Calculated properties

| crystal | space group | case | theory | remark | result |
|---|---|---|---|---|---|
| amorphous In-Ga-Zn oxide (In:Ga:Zn = 1:1:4) | - | O atom (bonded to 2 In and 2 Zn; 3.51 Å from the defect) at an O vacancy (charge +2; the missing O was bonded to 2 In, 1 Ga and 1 Zn; nearest metals In at 1.9 Å, Zn at 2.0 Å, Ga at 2.4 Å, In at 2.6 Å and Zn at 3.2 Å) | r2SCAN | such values missed their lab check; a learned potential made the glass | ¹⁷O QCC (C_Q) 2.76 MHz; quadrupole asymmetry parameter η 0.12 |
| substitutional Mg on the Ga site plus added H near the a-SiO2/a-InGaZnO4 heterointerface (interface model 2) | - | 3.9 Å from interface 1 on the amorphous InGaZnO4 side | TASK | one site in one model; one charge is only metastable; the glass itself may hold the carrier; the same calculation in HSE06 missed its lab check | +2/+1 CTL referenced to the VBM of amorphous InGaZnO4 -0.02 eV; +2/0 CTL referenced to the VBM of amorphous InGaZnO4 -0.10 eV; +1/0 CTL referenced to the VBM of amorphous InGaZnO4 -0.19 eV |
| 7 at.% F-doped silica glass (SiOF) modeled as Si36F8O68 | - | reaction Si-O + NH3 → Si-NH2 + H-O of one molecule with one Si-O bond, for one representative 1.62 Å Si–O bond, attacked Si coordinated by 4 O, leaving O by 2 Si, Si–O–Si angle 142° | transition-state theory on r2SCAN+rVV10 | not checked against measurements; the glass is a bond-switching model; other bonds change too; no tunnelling or back reaction | reaction rate per bond at 400 °C in equilibrium with a gas reservoir at 1 bar (log10 of the value in s⁻¹) -6.7; reaction rate per bond at 900 °C in equilibrium with a gas reservoir at 1 bar (log10 of the value in s⁻¹) -1.7 |
| Si2W | I4/mmm, no. 139 | unsupported 1.78-nm-thick nanosheet with (101) faces, made, atomic layers: 18, termination: Si on W (both faces), unrelaxed first interlayer spacing: 0.99 Å, temperature: 300 K, current direction: [1-1-1] | r2SCAN | not checked against measurements | width-normalised ballistic conductance for a chemical potential shift of -0.2 eV 8.60 G₀/nm; width-normalised ballistic conductance for a chemical potential shift of -0.1 eV 8.19 G₀/nm; width-normalised ballistic conductance for a chemical potential shift of +0.1 eV 6.65 G₀/nm; width-normalised ballistic conductance for a chemical potential shift of +0.2 eV 5.40 G₀/nm |
| aqueous cleavage of the Zn-O bond of Zn(OH)(H2O)2-OGa(OH)2(H2O) (a cluster model of an oxide of In, Ga, Zn or Sn, such as IGZO or ITO) by acid hydrolysis with H3O⁺ | - | hydrolysis in 1 M etchant with 3 extra explicit solvent waters | r2SCAN-D4/SMD//B3LYP-D4 | this method missed its lab check; the metal has fewer neighbors than in many solids, so may react far more easily than its film; the metal may hold too few waters; ωB97M-V's barriers on metals are below measured ones; forms with a further bridge, which can be much lower, were left out | largest free energy barrier at 25 °C measured from the reactants or any preceding minimum 16.9 kJ/mol; per-bond log10 TST rate (rate in s⁻¹) for 1 M etchant at T = 25 °C 9.8 |
| m-HfO2 | - | Ag substitutional on Hf, ground-state structure at each charge state q | HSE06 | not checked against measurements | ΔEf (q = -3, EF = E_VBM) at a hydrostatic volume change ΔV/V0 = -1.5% 257 meV; ΔEf (q = -3, EF = E_VBM) at a hydrostatic volume change ΔV/V0 = +1.5% -239 meV; formation enthalpy change of the defect in charge state -3 with -2% equibiaxial strain in the (001) plane, Fermi energy at the valence-band edge 684 meV; formation enthalpy change of the defect in charge state -3 with +2% equibiaxial strain in the (001) plane, Fermi energy at the valence-band edge -632 meV; ΔE^f (q = -3, EF = Ev, σ ∥ [100], ε = -1%) 174 meV; ΔE^f (q = -3, EF = Ev, σ ∥ [100], ε = +1%) -184 meV |
| a-InGaZnO (In:Ga:Zn = 3:1:2) | - | O atom (bonded to 1 In, 1 Ga and 2 Zn; 3.93 Å from the defect) at an O vacancy (charge +2; the missing O was bonded to 1 In, 2 Ga and 1 Zn; nearest metals Zn at 2.0 Å, In at 2.1 Å, Ga at 2.2 Å, Ga at 2.3 Å and In at 3.7 Å) | r2SCAN | such values missed their lab check; a learned potential made the glass; includes a lasting rearrangement of the glass | ¹⁷O QCC (C_Q) -2.18 MHz; quadrupole asymmetry parameter η 0.70 |
| hydroxylated β-Ga2O3(010), with 5.8 terminal OH and 5.8 bridging OH per nm² | - | reaction O-H* + (O)2GaEt* → (O)3Ga* + C2H6 (later ligand exchange; following O-H* + GaEt3 → O-GaEt2* + C2H6 and then O-H* + O-GaEt2* → (O)2GaEt* + C2H6; the grafted Ga is bonded to two O and two OH of the surface), 1.37 nm² cell | HSE06-D3(BJ)//r2SCAN+rVV10 | not checked against measurements | overall reaction energy, products separated 0.65 eV; reaction energy to the adsorbed products, before desorption 0.29 eV; energy cost of desorbing the gaseous product from the surface 0.36 eV |
| splitting of adsorbed CH2NH2 into adsorbed CH2NH and one hydrogen adatom on the silicon-terminated (210) face of TiSi (axis lengths b < c < a) | - | - | harmonic transition-state theory on RPBE//rev-vdW-DF2 | - | decadic logarithm of the forward rate coefficient in s⁻¹ at 200 °C 3.8; decadic logarithm of the forward rate coefficient in s⁻¹ at 300 °C 5.4; decadic logarithm of the forward rate coefficient in s⁻¹ at 400 °C 6.6; common logarithm of the rate constant of the back reaction in s⁻¹ per site, at 300 °C and unit coverages 6.3 |
| pre-reaction complex of the gas-phase reaction HfCl4 + Si(NH2)3 → HfCl3 + SiCl(NH2)3 | - | doublet; second reactant: a molecular model of a K centre, which is a threefold Si with an unpaired electron; surface modeled: silicon nitride | PBE0-D3(BJ)//ωB97X-D3(BJ) | not checked against measurements; strong spin-orbit coupling is left out | H(298 K) − ΣH(free reactants, 298 K) -139.2 kJ/mol |
| H-covered Ge(111) with one adatom bound to each topmost Ge | - | etch step (*Ge)GeHCl2 + HF(g) → *GeH + GeHCl2F(g) (HF breaking the last Ge-Ge back bond), supercell cross-section 1.25 nm² | r2SCAN+rVV10 | this method missed its lab check on barriers | activation energy from the adsorbed state 2.01 eV; barrier height relative to the separated reactants 1.72 eV; backward barrier from the surface-bound products 1.74 eV |
| (111) surface of iridium with 25% of its fcc hollows occupied by oxygen in a 2×2 superstructure | - | C atom (in C2F3O2; bonded to 2 O and C) of reacted CF3COOH (split into C2F3O2 (on Ir) and H (on O)), coverage = 0.98/nm2 | RPBE ΔSCF on r2SCAN+rVV10 geometries | its lab check passed, but had no case like this; other products may be lower | BE(C 1s) relative to the Fermi edge with single-line experimental calibration 287.18 eV |
| NH3 on an AlN(10-10) slab terminated by one NH2 per top Al atom and one H per top N atom | - | 1.08 intact molecules per nm² | ωB97M-V//r2SCAN+rVV10 | not checked against measurements | Ead (negative values indicate attraction to the surface) -0.34 eV |
| cyclo[CH2CH2CH2CHCH] adsorbed on Ru/Si-terminated CsCl-type RuSi(110) | - | - | r2SCAN+rVV10//rev-vdW-DF2 | the same calculation in rev-vdW-DF2 missed its lab check | adsorption energy, with more negative values meaning stronger binding -1.17 eV; formation energy relative to CH4(g) and H2(g) 4.25 eV |
| (01-12) facet of InF3 | - | reaction In* + 3 F* + 3 HI(g) → In vacancy + InI3(g) + 3 HF(g) at a top In atom (originally bonded to 6 F), 1.17 nm^2 surface supercell | HSE06-D3(BJ)//r2SCAN+rVV10 | r2SCAN+rVV10 missed its lab check on which materials etch | overall ΔE per removed atom 1.59 eV |
| a-Si2N2O with NH2, OH and NH surface densities of 1.7, 3.4 and 3.4 nm⁻² | - | reaction O-H* + MoOCl4 → O-MoOCl3* + HCl, simulation cell cross-section 1.18 nm² | HSE06-D3(BJ)//r2SCAN+rVV10 | not checked against measurements; its edge-sharing tetrahedra may be unusually reactive; one patch of a glass that a learned potential made; the slab has a lower form | ΔEr for non-interacting reactants going to non-interacting products -0.67 eV |